Simulation summary

When gallium mononitride is calculated with DFT (PBEsol), the calculated width of the largest electronic gap close to EF is 1.769 eV and the calculated energy separation between the highest filled and lowest empty states is 1.769 eV. As measured, GaN (P63mc) has a band gap of 3.39 eV (wurtzite, 298 K). When C_i^{0} in tetragonal Zr2Al (space group I4/mcm) (calculated in a cell of 24 atoms) is calculated with r²SCAN+SOC, the electronic density of states near the Fermi level (within about 0.4 eV) is 0.876 states/eV per atom. When Ru_Ti (site 2 of 2) in trigonal BaSr2Ti3O9 (space group P-3m1) (substituted fraction x = 1/6) is calculated with DFT (PBE) (remark: doubtful: the moment doesn't fit the electron count, so bands are partly filled on this k-mesh), the total spin moment ms of the cell is 0.500 μB and the largest on-site spin moment is 0.347 μB. We ran r²SCAN+D3(BJ)-ATM on orthorhombic strontium dichloride(100) surface (space group Pnnm) (film 13.2 angstroms in thickness) and found that its IP is 7.76 eV. When orthorhombic ScVSi2(100) surface (space group Pmn21) (film 3.6 angstroms in thickness) is calculated with DFT (PBE), the surface energy γ is 1.68 J/m². When the (10-10) surface of wurtzite ZnO (space group P63mc) (8.4 Å film) is calculated with RPBE+D3, the electron affinity (EA) is 4.50 eV. Experimentally, the (10-10) surface of ZnO (P63mc) has an electron affinity of 4.6 eV (single crystal, (10-10) face, sputtered and annealed, extrapolated to time zero after annealing, ARUPS). We ran MACE-MPA-0 (machine-learned potential) on V_O^{0} (site 4 of 4) in monoclinic Mg4Zn3O7 (space group C2/m) (56-atom supercell, referenced to the pure elements) and found that its formation enthalpy is 5.55 eV. We ran HSE06+D3(BJ)-ATM on rhombohedral ordered Mg0.5Zn0.5Se(11-20) surface (space group R3m) (film 12.2 angstroms in thickness) and found that its calculated minimum vertical band gap is 3.184 eV. We ran DFT (PBEsol) on trigonal ordered Ga0.5Al0.5As(11-20) surface (space group P3m1) (film 4.0 angstroms in thickness) and found that its average distance from each atom to its closest neighbor is 2.407 Å, its geometric slab thickness excluding atomic radii is 2.473 Å and its shortest interatomic contact is 2.406 Å. When orthorhombic ordered Zr0.5Ti0.5Si2 (space group Pmmn) is calculated with PET-OMat-S (machine-learned potential), the formation energy from the elements is -0.59 eV/atom. When wurtzite carborundum(10-10) surface (10.7 Å film with H-terminated surfaces) is calculated with r²SCAN+D4, the IP is 5.12 eV. When a two-dimensional structure of orthorhombic ordered Hf0.5Ti0.5Te5 (space group Amm2) (2 monolayers) is calculated with DFT (PBE) (remark: doubtful), the work function is 3.83 eV.